Computed values

formula	space group	method	result
L21 Pd2HfAl	-	r²SCAN	mass density 10.67 g/cm^3; formation energy with respect to competing phases -2 meV per atom; crystal binding energy relative to isolated atoms 5.37 eV atom⁻¹; density of states at the Fermi energy 0.55 per eV per atom
Zr3TaO3NS4	P2_1	r²SCAN	mass density 5.84 g/cm^3; formation energy with respect to competing phases 41 meV per atom; crystal binding energy relative to isolated atoms 6.55 eV atom⁻¹
Pb2HgSe3	R3m	r2SCAN+rVV10	mass density 7.98 g/cm^3; formation energy with respect to competing phases 42 meV per atom; crystal binding energy relative to isolated atoms 2.98 eV atom⁻¹
Bi2FeGaO6	Pc	r2SCAN+U	mass density 8.60 g/cm^3; formation energy with respect to competing phases 31 meV per atom
CsHgSb	Cmcm	r2SCAN+rVV10	mass density 5.78 g/cm^3; formation energy with respect to competing phases 82 meV per atom; crystal binding energy relative to isolated atoms 1.83 eV atom⁻¹
K4Ba3Bi7O21	P4/mmm	r2SCAN+rVV10	mass density 7.33 g/cm^3; formation energy with respect to competing phases -4 meV per atom; crystal binding energy relative to isolated atoms 4.20 eV atom⁻¹; density of states at the Fermi energy 0.07 per eV per atom
SrNiCo2O6	Cmcm	r2SCAN+U	mass density 5.06 g/cm^3; formation energy with respect to competing phases -26 meV per atom
LiCuIn2Te4	I-4	r2SCAN+rVV10	mass density 5.41 g/cm^3; formation energy with respect to competing phases 6 meV per atom; crystal binding energy relative to isolated atoms 3.17 eV atom⁻¹